First-principles data

| Compound | Symmetry | Case | Functional | Computed bandgap energy [eV] |
|---|---|---|---|---|
| AuCaBa2(11-20) slab | R3m | 8.9 Å film | r²SCAN | 0.00 |